Simulation summary

AlN (aluminum nitride), Mg-Hf pair (MgAl–HfAl), charge -1, spin 1/2, about Cs symmetry, nucleus: N with 3 Al at 1.87 to 1.89 Å and 1 Hf at 2.12 Å, 2.12 Å from the atom with the most spin by DD-PBE0 on HSE06 geometries => quadrupole coupling eQVzz/h of ¹⁴N 0.61 MHz, net spin on the atom (in its Voronoi cell) 0.051 electrons
h-BN [P63/mmc], Mg on B's site, at the measured lattice, charge 0, spin 1/2, about C1 symmetry, nucleus: N with 3 B at 1.44 to 1.45 Å, 2.4 Å from the atom with the most spin, mean of 2 alike by HSE06 (remark: the sign means little, as η is near 1) => quadrupole coupling eQVzz/h of ¹⁴N -0.23 MHz, field-gradient asymmetry η 0.95
GaN (gallium nitride), vacancy-Sn pair (VN–SnGa), charge +1, spin 1/2, about C1 symmetry, nucleus: N with 3 Ga at 1.95 Å and 1 Sn at 2.10 Å, 5.05 Å from the atom with the most spin by r2SCAN on HSE06 geometries => quadrupole coupling eQVzz/h of ¹⁴N 0.65 MHz, net spin on the atom (in its Voronoi cell) 0.048 electrons